With r²SCAN+rVV10, we obtain for (cyclopentadienyl)tris(dimethylamido)hafnium adsorbed on a full inhibitor layer of butanal (bound by butanal → C4H7O* + ½ H2; 3.8 per nm²) on clean ruthenium (0001) surface (slab cell with a surface area of 1.57 nm²) a d_min(H_molecule–H_inhibitor) of 1.96 Å, a Δz of the precursor's Hf from the undisturbed layer's top heavy atom, positive above it of 2.5 Å and a net Bader charge on the adsorbed molecule of 0.03 e.